DFT results

Cu at the Σ19 (331)[1-10] symmetric tilt grain boundary in fcc Al, one solute atom per 0.87 nm² by RPBE (remark: the same calculation in r2SCAN missed its lab check) → lowest segregation energy, referenced to a substitutional site in bulk Al (negative values favour segregation) -0.29 eV